Simulation summary

| crystal | system | method | remark | ΔEr (each adsorbed species calculated separately) [eV] |
|---|---|---|---|---|
| Al(CH3CH(CH2)CH3)F2* → Al(CH3CH(CH2)CH3)F* + F* on the Al/Ru-terminated RuAl(110) surface | - | RPBE//rev-vdW-DF2 | this method puts whole depositions too far uphill | 0.60 |
| decomposition of adsorbed AlH(CH3)2 to adsorbed AlH(CH3) and CH3 over Al/Rh-terminated RhAl(110) with 15.8 preadsorbed rhodium atoms per square nanometer | surface cell area 1.01 nm² | RPBE//rev-vdW-DF2 | this method puts whole depositions too far uphill; a bond is so stretched that an adsorbate may be little more than its pieces; a pose with a barely broken bond is lower; an adsorbed state may be short-lived; it may split as it lands | -0.25 |
| conversion of one adsorbed N2H4 to 2 adsorbed NH2 species on the molybdenum (110) surface precovered by CH2CHCHCH2 at an areal density of 1.8 per nm² | surface cell area 1.12 nm² | rev-vdW-DF2 | not checked against measurements; the layer has a lower arrangement that the search missed | -3.07 |
| the reaction cyclo[CCHCHCHCH]* → CHCHCHCHC* on Si/Ti-terminated C54-TiSi2(131) (axes a < b < c) | - | rev-vdW-DF2 | not checked against measurements | 0.48 |